Calculated properties

According to r²SCAN+rVV10, hexagonal WN (0001) deposited on cubic CoSi<sub>2</sub> (111) has an interfacial work of separation of 4.92 J/m², a smallest cross-interface atomic separation of 2.43 angstrom and a Φ(WN) − Φ(CoSi<sub>2</sub>) of 0.0651 eV.

At the r²SCAN+rVV10 level, Pm-3n W(110) on P-4m2 CdZnTe2(112) [zincblende (110)] (remark: this method failed a lab check: work of separation) shows an interfacial work of separation of 2.18 J/m².

At the r²SCAN+rVV10 level, tetragonal AgInS<sub>2</sub> (101) deposited on monoclinic ScTaO<sub>4</sub> (010) shows an interfacial work of separation of 0.562 J/m², a smallest cross-interface atomic separation of 2.15 angstrom and an interface dipole potential of 0.650 eV.

According to r²SCAN+rVV10, rhombohedral Sb (0001) deposited on bcc Mo (110), coincidence cell 2 has an interfacial work of separation of 1.82 J/m², a smallest cross-interface atomic separation of 2.75 angstrom and a Φ(Sb) − Φ(Mo) of -0.332 eV.

At the r²SCAN+rVV10 level, orthorhombic TaNi<sub>3</sub> (010) deposited on cubic TiC (100) shows an interfacial work of separation of 4.74 J/m², a smallest cross-interface atomic separation of 1.86 angstrom and a Φ(TaNi<sub>3</sub>) − Φ(TiC) of 0.132 eV.

According to r²SCAN+rVV10, cubic KMnF<sub>3</sub> (100) deposited on tetragonal AcOCl (001) has an interfacial work of separation of 0.465 J/m², a smallest cross-interface atomic separation of 2.43 angstrom and an interface dipole potential of -1.61 eV.

At the r²SCAN+rVV10 level, C49 ZrSi<sub>2</sub> (010) deposited on orthorhombic SrZrO<sub>3</sub> (010) (remark: this method failed a lab check: work of separation) shows an interfacial work of separation of 1.78 J/m².

At the r²SCAN+rVV10 level, rhombohedral KPrO<sub>2</sub> (10-14) deposited on cubic Si (110) shows an interfacial work of separation of 0.835 J/m², a smallest cross-interface atomic separation of 1.63 angstrom and an interface dipole potential of -2.45 eV.

According to r²SCAN+rVV10, monoclinic ZnV<sub>2</sub>O<sub>6</sub> (001) deposited on rhombohedral BaGeF<sub>6</sub> (01-12) has an interfacial work of separation of 0.799 J/m², a smallest cross-interface atomic separation of 1.87 angstrom and an interface dipole potential of 0.204 eV.

At the r²SCAN+rVV10 level, cubic BaS (100) deposited on trigonal Tm<sub>2</sub>O<sub>2</sub>S (0001) shows an interfacial work of separation of 0.578 J/m², a smallest cross-interface atomic separation of 2.79 angstrom and an interface dipole potential of -0.658 eV.

At the r²SCAN+rVV10 level, columbite MgNb<sub>2</sub>O<sub>6</sub> (100) deposited on tetragonal XeF<sub>2</sub> (101) shows an interfacial work of separation of 0.526 J/m², a smallest cross-interface atomic separation of 1.97 angstrom and an interface dipole potential of 0.232 eV.

At the r²SCAN+rVV10 level, Cu(111) on LaOBr(001) (matlockite structure) (remark: this method failed a lab check: a work of adhesion's change between two substrates) shows an interfacial work of separation of 0.420 J/m², an adhesion energy W<sub>ad</sub> (capped at twice the metal's surface energy) of 0.417 J/m² and an angle of contact of 141 deg.

According to r²SCAN+rVV10, fcc Au (100) deposited on hexagonal SrAs (10-10), coincidence cell 2 (remark: this method failed a lab check: work of separation) has an interfacial work of separation of 1.76 J/m².

At the r²SCAN+rVV10 level, tetragonal InGaSb<sub>2</sub> (100) [zincblende (110)] deposited on monoclinic Cu<sub>2</sub>GeSe<sub>3</sub> (010) shows an interfacial work of separation of 0.724 J/m², a smallest cross-interface atomic separation of 2.44 angstrom and an interface dipole potential of -0.615 eV.

At the r²SCAN+rVV10 level, cubic HoTe (100) deposited on cubic LaS (100) shows an interfacial work of separation of 1.05 J/m², a smallest cross-interface atomic separation of 2.66 angstrom and a Φ(HoTe) − Φ(LaS) of 1.46 eV.

According to r²SCAN+rVV10, P63/mmc Mg(10-11) on C2/c LuNbO4(110) (remark: this method failed a lab check: work of separation) has an interfacial work of separation of 0.962 J/m².

According to r²SCAN+rVV10, tetragonal InGaP<sub>2</sub> (100) [zincblende (110)] deposited on rhombohedral AlF<sub>3</sub> (10-14) has an interfacial work of separation of 0.676 J/m², a smallest cross-interface atomic separation of 1.99 angstrom and an interface dipole potential of -1.74 eV.

According to r²SCAN+rVV10, orthorhombic TiGe<sub>2</sub> (111) deposited on β-NaN<sub>3</sub> (11-20), coincidence cell 2 (remark: this method failed a lab check: work of separation) has an interfacial work of separation of 0.316 J/m².

At the r²SCAN+rVV10 level, Fm-3m CaS(100) on P4/nmm PrSF(001) shows an interfacial work of separation of 1.13 J/m², a smallest cross-interface atomic separation of 2.70 angstrom and an interface dipole potential of -1.28 eV.

According to r²SCAN+rVV10, α-W (111) deposited on Ruddlesden-Popper Ca<sub>3</sub>Ti<sub>2</sub>O<sub>7</sub> (100) (remark: this method failed a lab check: work of separation) has an interfacial work of separation of 2.20 J/m².

According to r²SCAN+rVV10, cubic TaC (100) deposited on mullite-type Bi<sub>2</sub>Al<sub>4</sub>O<sub>9</sub> (100), coincidence cell 2 (remark: this method failed a lab check: work of separation) has an interfacial work of separation of 0.258 J/m².

At the r²SCAN+rVV10 level, Zn (0001) on top of KBr (110) (rock salt structure) (remark: this method failed a lab check: a work of adhesion's change between two substrates) shows an interfacial work of separation of 0.330 J/m², an adhesion energy W<sub>ad</sub> (capped at twice the metal's surface energy) of 0.328 J/m² and an angle of contact of 116 deg.

According to r²SCAN+rVV10, orthorhombic Sc<sub>2</sub>S<sub>3</sub> (001) deposited on orthorhombic Ta<sub>3</sub>N<sub>5</sub> (001) has an interfacial work of separation of 1.36 J/m², a smallest cross-interface atomic separation of 2.25 angstrom and an interface dipole potential of 0.474 eV.

According to r²SCAN+rVV10, tetragonal NiF<sub>2</sub> (100) deposited on cubic SrTiO<sub>3</sub> (110) has an interfacial work of separation of 1.96 J/m², a smallest cross-interface atomic separation of 1.94 angstrom and an interface dipole potential of 1.60 eV.